Computed values

According to GGA-PBEsol, Sc5SbSe4 (Immm) (wavelength: 555, thickness: 200) has a b* (yellowness/blueness) of 0.0, a C* of 0.0, a flat-surface absorptance averaged over the solar spectrum of 50 %, a T_vis (daylight, 200 nm thick film) of 0.00 %, an energy width of the hyperbolic regime of 0.00 eV and a variation of reflectance R with polarisation at 555 nm of 2 points. According to rev-vdW-DF2, Li₅PSe₄Cl₂ (Amm2, #38) has a formation energy of -1.18 eV per atom.